When intermetallic Ti8V2Fe (space group C2/m, No. 12) is calculated with r2SCAN meta-GGA, the ρλ along the worst axis is 35.3 ×10⁻¹⁶ Ω m² and the spin polarisation of the current is 4 %.